Calculated properties

ordered Ba₃SbI₁.₅Br₀.₅ (C2/m); r2SCAN+rVV10; n(I 5p) per atom summed over filled states 5.7; DOS-weighted average of E − E_F over occupied I 5p states -5.45 eV; n(Br 4p) per atom summed over filled states 5.7; DOS-weighted average of E − E_F over occupied Br 4p states -6.31 eV
BaSr₄In (P4/mmm); r2SCAN (remark: metallic, and in good metals electrons carry most of the heat); B/G 1.34; compressional wave velocity 2.93 km/s; transverse speed of sound 1.79 km/s; Debye-averaged speed of sound 1.98 km/s; Θ_D 160 K; minimum lattice thermal conductivity 0.27 W m-1 K-1